At the LAK on r2SCAN geometries level, an O atom (bonded to 2 In and 1 Ga; 1.81 Å from the defect) at an O vacancy (charge +2; the missing O was bonded to 1 In, 1 Ga and 1 Zn; nearest metals In at 1.9 Å, Zn at 2.0 Å, Ga at 2.5 Å, Ga at 3.1 Å and Ga at 3.3 Å) in amorphous InGaZnO4 (cooled at 270 K/ps) (remark: such values missed their lab check; a learned potential made the glass) shows a quadrupole coupling C_Q of ¹⁷O of 5.26 MHz.